First-principles data

formula & space group & system & functional & γ_surf [J m⁻²] & experiment \\
\hline
Cu3CdAs4(110) slab & I-42m & - & r²SCAN+rVV10 & 0.1 & - \\
Mn6MoReN8 & F-43m & (111) surface & r2SCAN & 1.3 & - \\
TiMn2C & I4/mmm & (110) surface & r2SCAN & 1.7 & - \\
TiO2(010) slab & Pnma & - & r2SCAN & 0.6 & TiO2 (rutile, P42/mnm): mean surface energy 2.2 J/m² (calorimetry) \\
LiLa3HfTiO9(02-1) slab & P1 & - & r2SCAN & 1.3 & - \\
Ba2MgTeS2(210) slab & Pnma & - & r2SCAN & 0.5 & - \\
Bi2Cd5O8 & I4/mmm & (001) surface & r2SCAN & 0.4 & - \\
double perovskite Bi2FeCrO6(01-12) slab & - & - & r²SCAN+U & 0.8 & - \\